PET-MAD-S 1.6+D3(BJ) (machine-learned potential) gives HfTiS4 (P-3m1) (+2.4% biaxial strain in the (0001) plane) an energy relative to the unstrained cell of 12.10 meV/atom and a mean in-plane stress, positive in tension of 3.772 GPa.
PET-OMAD-S+D3(BJ) (machine-learned potential) predicts that AgTaCl6 (silver tantalum chloride) (R-3, no. 148) ((0001) biaxial strain, ε = +0.75%) has an energy relative to the unstrained cell of 0.384 meV/atom and a mean in-plane stress, positive in tension of 0.352 GPa.
GGA-PBEsol gives TeO3 (R-3c, no. 167) (+3% [0001] uniaxial strain) an energy relative to the unstrained cell of 6.053 meV/atom and a uniaxial stress, positive in tension of 5.778 GPa.
GGA-PBEsol gives Ba4Hf3O10 (barium hafnium oxide) (I4/mmm, no. 139) (+1.5% [100]/[001] shear strain) an energy relative to the unstrained cell of 0.661 meV/atom and a shear stress of 0.929 GPa.
EAM (force field) predicts that B2 CoFe (Pm-3m) (-3% biaxial strain in the (111) plane, other dimensions held) has an energy relative to the unstrained cell of 32.45 meV/atom and a mean in-plane stress, positive in tension of -16.47 GPa.
r²SCAN predicts that ordered CdSe0.5Te0.5 (P-4m2, no. 115) (-1.5% [001] uniaxial strain) has an energy relative to the unstrained cell of 0.548 meV/atom and a uniaxial stress, positive in tension of -0.338 GPa.
PET-OMAD-S+D3(BJ) (machine-learned potential) predicts that ordered MgS0.5Se0.5 (I-42d, no. 122) ((001) biaxial strain, ε = -1%) has an energy relative to the unstrained cell of 0.554 meV/atom and a mean in-plane stress, positive in tension of -0.382 GPa.
SCAN+rVV10 gives ZrRhSb (zirconium rhodium antimonide) (F-43m, no. 216) ((110) biaxial strain, ε = +1%) an energy relative to the unstrained cell of 3.412 meV/atom and a mean in-plane stress, positive in tension of 2.757 GPa.
PET-MAD-S 1.6 (machine-learned potential) predicts that KAuSe2 (potassium gold selenide) (P4/mbm, no. 127) ((100) biaxial strain, ε = -3%) has an energy relative to the unstrained cell of 10.45 meV/atom and a mean in-plane stress, positive in tension of -2.032 GPa.
PET-OMat-S (machine-learned potential) gives RhTeS2 (C2/m, no. 12) (+2.4% biaxial (001) strain at constant perpendicular cell length) an energy relative to the unstrained cell of 12.77 meV/atom and a mean in-plane stress, positive in tension of 3.637 GPa.
r2SCAN+rVV10 predicts that HfSeH2 (R-3m, no. 166) ((0001) biaxial strain, ε = -2%) has an energy relative to the unstrained cell of 8.805 meV/atom and a mean in-plane stress, positive in tension of -5.638 GPa.
GGA-PBEsol gives Pb4CdS3Se2 (I4mm) (+1.5% biaxial strain in the (110) plane) an energy relative to the unstrained cell of 4.971 meV/atom and a mean in-plane stress, positive in tension of 1.962 GPa.
WC predicts that fergusonite LaNbO4 (C2/c, no. 15) (+0.8% [001] uniaxial strain) has an energy relative to the unstrained cell of 0.439 meV/atom and a uniaxial stress, positive in tension of 1.231 GPa.
r²SCAN predicts that Ga2AlN3 (gallium aluminum nitride) (P3m1, no. 156) (-1.5% [0001] uniaxial strain) has an energy relative to the unstrained cell of 3.235 meV/atom and a uniaxial stress, positive in tension of -6.107 GPa.
r²SCAN gives KAlSbH (R3m, no. 160) ((0001) biaxial strain, ε = -2%) an energy relative to the unstrained cell of 5.957 meV/atom and a mean in-plane stress, positive in tension of -1.887 GPa.
PET-OMAD-S (machine-learned potential) gives CuAg2C3N3S3 (Cm, no. 8) ((001) biaxial strain, ε = +1.2%) an energy relative to the unstrained cell of 0.933 meV/atom and a mean in-plane stress, positive in tension of 0.598 GPa.
r²SCAN gives ordered InAs0.4Sb0.6 (Imm2, no. 44) (-4.5% biaxial (001) strain at constant perpendicular cell length) an energy relative to the unstrained cell of 49.25 meV/atom and a mean in-plane stress, positive in tension of -5.990 GPa.
HSE predicts that Ru2Co2Ni (P2/m) (-3% biaxial strain in the (001) plane) (remark: doubtful) has an energy relative to the unstrained cell of 33.28 meV/atom and a mean in-plane stress, positive in tension of -13.99 GPa.
r²SCAN predicts that In3Ga2As4Sb (R3m, no. 160) ((0001) biaxial strain, ε = +1%) has an energy relative to the unstrained cell of 2.028 meV/atom and a mean in-plane stress, positive in tension of 1.162 GPa.
r²SCAN predicts that Ti2ZrNi4Sb4 (I-42m) (+4.5% shear strain between [100] and [001]) has an energy relative to the unstrained cell of 7.873 meV/atom and a shear stress of 2.962 GPa.
PET-OMat-S (machine-learned potential) gives the La-Cu-In compound LaCu4In (F-43m, no. 216) (+2% biaxial (001) strain at constant perpendicular cell length) an energy relative to the unstrained cell of 7.486 meV/atom and a mean in-plane stress, positive in tension of 3.340 GPa.
r2SCAN+rVV10 gives Cu2SiS3 (Cmc21, no. 36) (-1% [100] uniaxial strain) an energy relative to the unstrained cell of 0.595 meV/atom and a uniaxial stress, positive in tension of -1.093 GPa.
LDA gives Cu2ZnSiSSe3 (Cm, no. 8) ((001) biaxial strain, ε = -0.8%) an energy relative to the unstrained cell of 0.760 meV/atom and a mean in-plane stress, positive in tension of -0.777 GPa.
PET-OMat-S (machine-learned potential) predicts that Ba5SSe4 (Immm) (+2.4% uniaxial strain along [010]) has an energy relative to the unstrained cell of 4.467 meV/atom and a uniaxial stress, positive in tension of 1.556 GPa.
BLYP predicts that ZrRu2Si (zirconium ruthenium silicide) (Fm-3m, no. 225) (-3% [001] uniaxial strain) has an energy relative to the unstrained cell of 13.31 meV/atom and a uniaxial stress, positive in tension of -9.130 GPa.
r²SCAN gives ordered Mg0.5Zn0.5S (P-4m2, no. 115) ((001) biaxial strain, ε = -1%) an energy relative to the unstrained cell of 1.010 meV/atom and a mean in-plane stress, positive in tension of -0.750 GPa.
PET-OMat-S (machine-learned potential) predicts that Nb3CrC4 (niobium chromium carbide) (Pm-3m, no. 221) ((001) biaxial strain, ε = -1%) has an energy relative to the unstrained cell of 4.563 meV/atom and a mean in-plane stress, positive in tension of -6.752 GPa.
r²SCAN gives InGaAl3P5 (Imm2) (+0.5% biaxial strain in the (001) plane) an energy relative to the unstrained cell of 0.434 meV/atom and a mean in-plane stress, positive in tension of 0.644 GPa.
GFN1-xTB (tight binding) gives wurtzite GaP (P63mc, no. 186) (uniaxial ε_[11-20] = +1.6%, ε⊥ = 0) an energy relative to the unstrained cell of 2.187 meV/atom and a uniaxial stress, positive in tension of 1.916 GPa.
r²SCAN predicts that Ba2GeSe4 (Ama2) (-1.6% biaxial strain in the (001) plane) has an energy relative to the unstrained cell of 2.239 meV/atom and a mean in-plane stress, positive in tension of -0.695 GPa.
PET-MAD-S 1.6 (machine-learned potential) gives Sb2ScAlO6 (R3m, no. 160) (+1.5% [1-100]/[0001] shear strain) an energy relative to the unstrained cell of 0.184 meV/atom and a shear stress of 0.345 GPa.
EAM (force field) predicts that the Zr-Ti-Au compound Zr2TiAu (P4/mmm, no. 123) ((100) biaxial strain, ε = -0.8%) has an energy relative to the unstrained cell of 1.241 meV/atom and a mean in-plane stress, positive in tension of -1.186 GPa.